{"compound": "monoclinic Ag1 Li2 Na1 S4 Sr2", "space_group": "Cm, monoclinic", "method": "LDA", "remark": "doubtful: it includes the strain energy of another functional's geometry", "mixing enthalpy with respect to Cm NaLi3Sr2S4 and Cm NaAg3Sr2S4 [meV atom⁻¹]": -2.942}